Computed values

At the r2SCAN meta-GGA level, the (01-12) surface of Ti2ScN3 in P-3m1, #164 shows a surface energy of 1.46 J/m2.

According to r2SCAN meta-GGA, the (100) surface of Co2GeP in P21/c, #14 (treated as non-magnetic) has a surface energy of 1.84 J/m2.

According to r2SCAN meta-GGA, the (210) surface of B2 NiMn has a surface energy of 2.19 J/m2.

According to r2SCAN meta-GGA, the (111) surface of BaSbF5 in Pbcm, #57 has a surface energy of 0.34 J/m2.

At the r2SCAN meta-GGA level, the (013) surface of Co2Ge in Pnma, #62 shows a surface energy of 1.40 J/m2.

According to r2SCAN+rVV10, the (100) surface of Pd6HoLiO8 in Pm-3, #200 has a surface energy of 1.64 J/m2.

At the r2SCAN meta-GGA level, the (100) surface of Rb2NaScF6 in Fm-3m shows a surface energy of 0.47 J/m2.

At the r2SCAN meta-GGA level, the (311) surface of half-Heusler GaLiSi (remark: may be polar) shows a surface energy of 1.03 J/m2.

According to r2SCAN meta-GGA, the (11-22) surface of Pd2ScB in P6222, #180 has a surface energy of 1.82 J/m2.

At the r2SCAN meta-GGA level, the (201) surface of Ti6PdIn in Pm-3 shows a surface energy of 1.93 J/m2.

At the r2SCAN meta-GGA level, the (110) surface of spinel Al2HgS4 shows a surface energy of 0.55 J/m2.

According to r2SCAN+rVV10, the (101) surface of P4O7Se in P21/c, #14 has a surface energy of 0.14 J/m2.

According to r2SCAN+rVV10, the (001) surface of ordered Cd0.5Zn0.5Se in P-4m2, #115 has a surface energy of 0.61 J/m2.

According to r2SCAN meta-GGA, the (010) surface of ZnAlON in Pmc21 has a surface energy of 1.75 J/m2.

At the r2SCAN+rVV10 level, the (001) surface of Mg2CdZn2Te5 in I-4m2 (remark: may be polar) shows a surface energy of 1.38 J/m2.

At the r2SCAN meta-GGA level, the (20-21) surface of Sc3Ni2Zn3 in P-62m (no spin) shows a surface energy of 1.41 J/m2.

At the r2SCAN+U level, the (001) surface of AlHoO3 in Pnma, #62 shows a surface energy of 1.89 J/m2.

At the r2SCAN+rVV10 level, the (011) surface of Cr2ZnF12 in P-1, #2 shows a surface energy of 0.30 J/m2.

According to r2SCAN meta-GGA, the (10-1) surface of Ti6ON5 in C2/m, #12 has a surface energy of 1.51 J/m2.

According to r2SCAN meta-GGA, the (010) surface of CuV2O6 in P-1 (remark: perhaps lowered by a distortion) has a surface energy of 0.58 J/m2.

At the r2SCAN+rVV10 level, the (100) surface of ZnSiBi2 in I-42d, #122 shows a surface energy of 0.62 J/m2.

According to r2SCAN meta-GGA, the (11-20) surface of In4CdSb4S in R3m, #160 has a surface energy of 0.39 J/m2.

At the r2SCAN meta-GGA level, the (010) surface of ordered MgSe0.8S0.2 in Immm, #71 shows a surface energy of 0.40 J/m2.

According to r2SCAN meta-GGA, the (101) surface of AlHo3C3 in Pmma, #51 has a surface energy of 1.37 J/m2.